| Compound | Space group | Functional | Result |
|---|---|---|---|
| Ba$_3$SrRu$_2$O$_9$ (barium strontium ruthenium oxide) | C2/c | DFT (r2SCAN) | magnetization M 0.00 Bohr magnetons per atom |
| Y4Mg3Bi | R-3m | DFT (r2SCAN) | ρλ along the worst axis 24.7 ×10⁻¹⁶ Ω m² |
| Sr$_2$Au$_4$Ge$_3$Si | P$\bar{4}$m2 | DFT (r2SCAN) | average volume of strontium atoms by Bader partitioning 18.6 Å³; average volume of gold atoms by Bader partitioning 25.1 Å³; average volume of germanium atoms by Bader partitioning 18.8 Å³; average volume of silicon atoms by Bader partitioning 17.6 Å³ |
| LaAgOSe | P4/nmm | r²SCAN shifted to the HSE06 gap | theoretical optical absorption onset relative to E$_g$ 0.05 eV; energy at which direct absorption first reaches 10 per micrometre 3.23 eV; linear absorption coefficient (direct transitions, 589 nm) 0.00 per μm; ideal solar cell efficiency for a 0.5 μm thick absorber with direct absorption only 17.0 % |
| Ba2Rh3 | Cmce | DFT (r2SCAN) | real part ε$_1$ of the complex permittivity for 633 nm light 0.82; imaginary dielectric function ε$_2$(633 nm) 17 |
| KLiSnF$_4$ (potassium lithium tin fluoride) | P2$_1$/m | DFT (r2SCAN) | d$_{NN}$(Li–F) 1.80 Å; d$_{NN}$(Sn–F) 2.07 Å; d$_{NN}$(K–F) 2.61 Å |
| Ba$_2$CdPuO$_6$ (barium cadmium plutonium oxide) | P2$_1$/c | DFT (r2SCAN) | size of the spin moment per plutonium atom with spin-orbit interaction included 0.05 Bohr magnetons |
| C$_{36}$H$_{36}$N$_2$O$_3$Zn | C2 | r²SCAN+rVV10 | 2p orbital population per N atom (occupied states) 3.8; occupied N 2p band center relative to the valence band maximum -4.38 eV; 1s orbital population per H atom (occupied states) 0.7; occupied H 1s band center relative to the valence band maximum -5.70 eV; 3d orbital population per Zn atom (occupied states) 9.9; occupied Zn 3d band center relative to the valence band maximum -5.09 eV |
| Zr$_7$Ag intermetallic | Fm$\bar{3}$m | DFT (r2SCAN) | 4d orbital population per Zr atom (occupied states) 3.1; centroid of the occupied Zr 4d PDOS (E$_F$ = 0) -1.34 eV; 4d orbital population per Ag atom (occupied states) 9.7; centroid of the occupied Ag 4d PDOS (E$_F$ = 0) -4.98 eV |
| CaCuN (calcium copper nitride) | C2/c | DFT (r2SCAN) | average volume per atom 15.4 A^3/atom |
| SrCa$_2$YSe$_4$ (strontium calcium yttrium selenide) | P2/m | r²SCAN+rVV10 | density of states at the Fermi energy 0.25 per eV per atom |
| MgMnAu2O6 | C2/c | r²SCAN+U | elastic tensor component C$_{44}$ 53.0 GPa; elastic tensor component C$_{55}$ 113 GPa; elastic tensor component C$_{66}$ 47.6 GPa; elastic tensor component C$_{15}$ -17.9 GPa; elastic tensor component C$_{25}$ -25.4 GPa; elastic tensor component C$_{35}$ -0.6 GPa |
| LiLaGeO$_4$ | Pbcn | DFT (r2SCAN) | average volume of lithium atoms by Bader partitioning 3.1 Å³; average volume of lanthanum atoms by Bader partitioning 17.9 Å³; average volume of germanium atoms by Bader partitioning 7.5 Å³; average volume of oxygen atoms by Bader partitioning 14.4 Å³ |
| PbAlOsO$_6$ (lead aluminum osmium oxide) | P312 | r²SCAN shifted to the HSE06 gap | refractive index for 589 nm light polarised normal to the c axis 2.83; refractive index along the c axis at 589 nm 2.76 |
| BaCa(BO$_3$)F | Cm | hybrid DFT (HSE06) | theoretical minimum vertical gap between the valence and conduction bands 5.70 eV; theoretical E$_g$ (with SOC) 5.64 eV |
| GdScGeH | I4/mmm | DFT (r2SCAN) | magnetization M 0.00 Bohr magnetons per atom |
| La$_3$Mg$_7$Ga$_4$ intermetallic | C2/m | DFT (r2SCAN) | real part ε$_1$ of the complex permittivity for 633 nm light -4.1; imaginary dielectric function ε$_2$(633 nm) 21 |
| RbMg$_2$Cd$_2$Sb$_3$ (rubidium magnesium cadmium antimonide) | Pmmm | r²SCAN+rVV10 | 4p orbital population per Rb atom (occupied states) 6.0; occupied Rb 4p band center relative to the valence band maximum -11.91 eV; 4d orbital population per Cd atom (occupied states) 10; occupied Cd 4d band center relative to the valence band maximum -9.07 eV; 5s orbital population per Sb atom (occupied states) 1.8; occupied Sb 5s band center relative to the valence band maximum -9.03 eV |
| SmNiSb$_2$ (samarium nickel antimonide) | P4/nmm | DFT (r2SCAN) | spectral width of the hyperbolic regime 0.00 eV; mean imaginary dielectric constant ε₂ due to interband transitions at wavelengths of 800 to 2500 nm 38 |
| Ti$_2$Mn$_4$Ga$_3$ intermetallic | C2/m | DFT (r2SCAN) | formation energy from the elements -0.28 eV/atom |
| Pb(PF$_6$)$_2$ | P$\bar{4}$m2 | r²SCAN with spin–orbit coupling | spin-orbit-induced spin splitting in the valence band 0.00 meV; spin-splitting energy ΔE (CB) 23 meV; spin-splitting parameter α of the conduction band 0.24 eV Å |
| Ta4CoGe | P4/mcc | DFT (r2SCAN) | unscreened Drude plasma frequency ħω_p 2.24 eV; minimum Drude plasma frequency over polarization directions 2.08 eV; lowest plasmon excitation energy 20.53 eV; solar absorptance α$_s$ (opaque) 45 %; visible transmittance T$_{vis}$ at a film thickness of 10 nm 18 %; spectral width of the hyperbolic regime 0.00 eV |
| Bi$_4$Se$_5$S | C2/m | r²SCAN with spin–orbit coupling | r2SCAN-calculated gap including spin-orbit effects 0.00 eV |
| K4SmHo3Se8 | R-3m | r²SCAN+rVV10 | conduction-band effective mass parallel to the ab plane 0.49 m₀; effective electron mass in the c direction 0.76 m₀ |